Simulation summary

tetragonal CoVHfSi2 [I-4m2] / MACE-MPA-0 (machine-learned potential) / mean atomic volume: 15.4 Å3/atom
AgBSi4N4 [P-43m] / PET-OMAD-S (machine-learned potential) (remark: without LO-TO splitting) / highest optical phonon frequency at Γ: 1251 cm^-1
Rh2O3(II)-type Fe2O3 / DFT-PBEsol / net magnetic moment μ: 0.40 Bohr magnetons per atom; vs experiment: Fe2O3 (phase not stated): saturation moment per atom = 0.48 μB (saturation moment at 0 K, printed per Fe atom, ferromagnetic form)
tetragonal Pb5Ge3O8 [I4mm] / SevenNet-l3i5 (machine-learned potential) / lowest zone-center optical phonon frequency (negative if imaginary): -165.1 cm^-1
rhombohedral InCs3F4 [R3m] / DFT-HSE06 / theoretical band gap Eg: 4.08 eV
tetragonal Al5SiS4 [I4/m], at a pressure of 8 GPa / DFT-PBEsol / DOS near EF (about ±0.2 eV): 0.257 states/eV per atom
trigonal Sn3V2Se10 [P-3m1], at a pressure of 4 GPa / PBEsol+DMFT / highest long-lived on-site d-electron moment in the paramagnetic (PM) phase: 1.194 μ_B / largest instantaneous d-shell moment m_inst: 2.076 μ_B / mass enhancement factor: 1.993
trigonal FeLuKCl6 [P312] / WC (remark: doubtful: it includes the strain energy of another functional's geometry) / E_form: -1.91 eV per atom
trigonal Be4Hg2Se3Te3 [P3m1] / evGW@r2SCAN / theoretical band gap Eg: 0.83 eV
ScTe2 [Immm], +1.5% uniaxial strain along [010] / DFT-PBEsol / mean atomic volume: 26.1 Å3/atom
monoclinic Zr2In2Se3S3 [Pm] / DFT-HSE06 / DOS near EF (about ±0.2 eV): 0.395 states/eV per atom
tetragonal HfCe2N2S2 [I4/mmm] / TASK / DOS near EF (about ±0.2 eV): 0.991 states/eV per atom / spin polarization ratio near the Fermi energy: 99.95 % / largest atomic spin magnetic moment: 0.985 μ_B